Computed values

| compound | symmetry | system | functional | E$_{form}$ [eV] |
|---|---|---|---|---|
| ordered Ta$_{0.5}$Nb$_{0.5}$N | P$\bar{3}$m1 | point defect V$_\text{Nb}$[0], vs. pure elements, 36 atoms/cell | MACE-MPA-0 (machine-learned potential) | 1.54 |